DFT results

cesium sodium zinc antimonide (CsNaZn₂Sb₂) [P3̄m1] / SevenNet-l3i5 (machine-learned potential) / heat of formation: -0.4 eV/atom
Al1 Ga5 N4 Sb2 [Pmm2] / r2SCAN / heat of formation: -0.2 eV/atom
intermetallic AlLa₂Y [I4̄m2] / HSE06 / heat of formation: -0.2 eV/atom
intermetallic HfTiWPd [P4mm] / SOGGA11 / heat of formation: -0.4 eV/atom
intermetallic YZnGa₃ [I4mm] / AM05 / heat of formation: -0.4 eV/atom
CuAg3Br4 [P-43m] / r2SCAN / heat of formation: -0.5 eV/atom
Mg2Pb3S3Se2 [R-3m] / r2SCAN / heat of formation: -1.0 eV/atom
Ge1 N2 Ti3 [P6₃/mmc] / rev-vdW-DF2 (remark: doubtful: it includes the strain energy of another functional's geometry) / heat of formation: -1.5 eV/atom
Mg3ZnSi2 [Pn-3m] / HSE06 / heat of formation: -0.1 eV/atom
ordered Rb₁.₅K₀.₅Se [P4̄m2] / MS2 (remark: doubtful: it includes the strain energy of another functional's geometry) / heat of formation: -1.1 eV/atom
Bi1 F4 O4 P3 [P1] / rVV10 / heat of formation: -2.0 eV/atom
Ga2Al2Bi3Sb [C2] / r2SCAN / heat of formation: -0.1 eV/atom